Calculated properties

| crystal | symmetry | functional | average volume per atom [A^3/atom] |
|---|---|---|---|
| Al2 Ga1 In1 O6 | Cm | revPBE | 11.4 |
| Hf1 Pt1 S4 | C2/m | PBE+D3(BJ) | 20.1 |
| SiSn | Cm | PBEsol | 26.6 |
| Ga1 In2 Lu1 O6 | R3 | PBE+D3 | 12.5 |